{"formula": "Ru interstitial in a-ZrSiO₄", "case": "charge state +2, EF at midgap, averaged over the lowest-energy site of each cell", "xc": "r2SCAN+rVV10 on r2SCAN geometries", "remark": "not checked against measurements; a learned potential made the glass", "solution energy (against bulk Ru) [eV]": 2.61, "solution energy (against a free Ru atom) [eV]": -4.06}
{"formula": "MoN (molybdenum mononitride)", "sg": "No. 62", "case": "molybdenum-site bismuth (Bi_Mo), element-rich limits at μi = μi(pure element) or where a vacancy formation energy reaches zero, other compounds neglected", "xc": "PBEsol on r2SCAN geometries", "remark": "not checked against measurements; the perfect host can distort, which makes this less sure", "solution energy (Mo-rich, Bi from bulk Bi) [eV]": 5.95, "solution energy (N-rich, Bi from bulk Bi) [eV]": 4.88}
{"formula": "an extra Mn atom in amorphous Al2O3", "case": "charge +2, Fermi level at mid-gap, mean over cells' lowest sites", "xc": "PBEsol on r2SCAN geometries", "remark": "not checked against measurements; a learned potential made the glass; the glass settled further in some cells", "solution energy (against bulk Mn) [eV]": 0.83, "solution energy (against a free Mn atom) [eV]": -3.73}
{"formula": "TiSi2", "sg": "Cmcm", "case": "Li on Ti's site", "xc": "PBEsol on r2SCAN geometries", "remark": "not checked against measurements", "solution energy (against bulk Li and bulk Ti) [eV]": 2.27}
{"formula": "Zn interstitial in a-La₂Si₂O₇", "case": "charge state 0, averaged over the lowest-energy site in each cell", "xc": "r2SCAN+rVV10 on r2SCAN geometries", "remark": "not checked against measurements; a learned potential made the glass", "solution energy (against bulk Zn) [eV]": 1.53, "solution energy (against a free Zn atom) [eV]": -0.16}
{"formula": "Cr interstitial in a-Si₃N₄", "case": "charge state +3, EF at midgap, averaged over the lowest-energy site of each cell", "xc": "PBEsol on r2SCAN geometries", "remark": "not checked against measurements; a learned potential made the glass; the guest binds to a flaw of the glass in some cells; the glass settled further in some cells", "solution energy (against bulk Cr) [eV]": 2.57, "solution energy (against a free Cr atom) [eV]": -2.17}
{"formula": "Hf interstitial in a-InGaZnO₄", "case": "charge state +4, EF at midgap, averaged over the lowest-energy site of each cell", "xc": "HSE06 on r2SCAN geometries", "remark": "not checked against measurements; a learned potential made the glass", "solution energy (against a free Hf atom) [eV]": -15.66}
{"formula": "Nb₄N₃", "sg": "No. 139", "case": "niobium-site vanadium, most stable of the symmetry-inequivalent sites, chemical-potential limits from the pure elements or the onset of spontaneous vacancies, other compounds neglected", "xc": "DFT (r2SCAN)", "remark": "not checked against measurements", "solution energy (Nb-rich, V from bulk V) [eV]": 0.03, "solution energy (N-rich, V from bulk V) [eV]": -1.60}
{"formula": "Ti₂AlN", "sg": "No. 194", "case": "silver at an interstitial site (Agᵢ)", "xc": "RPBE on r2SCAN geometries", "remark": "not checked against measurements", "solution energy (against bulk Ag) [eV]": 2.48}
{"formula": "Ni2Al3", "sg": "P-3m1", "case": "Nb on Ni's site", "xc": "optB86b-vdW on r2SCAN geometries", "remark": "not checked against measurements; may not be converged with the cell's size", "solution energy (against bulk Nb and bulk Ni) [eV]": 3.75}
{"formula": "Co interstitial in a-HfAl₂O₅", "case": "charge state +1, EF at midgap, averaged over the lowest-energy site of each cell", "xc": "HSE06 on r2SCAN geometries", "remark": "not checked against measurements; a learned potential made the glass", "solution energy (against a free Co atom) [eV]": -3.05}
{"formula": "AuAl2", "sg": "Fm-3m", "case": "Zn on Al's site", "xc": "RPBE on r2SCAN geometries", "remark": "not checked against measurements", "solution energy (against bulk Zn and bulk Al) [eV]": 0.35}